DFT results

Q: What does RPBE ΔSCF on r2SCAN+rVV10 geometries give for a surface Pt atom (bonded to 9 Pt, and to C of the adsorbate; 0.1 Å above the adsorbate-free surface's top heavy atom) beside intact adsorbed hexafluoroacetylacetone (enol) on bare (111)-oriented platinum surface (coverage 0.94 per nm²) (remark: its lab check passed, but had no case like this)?
A: The Pt 4f7/2 core-level binding energy relative to E_F (calibrated against one experimental peak) is 71.36 eV and the binding energy offset of the platinum 4f7/2 photoemission peak from the substrate's own peak is 0.30 eV.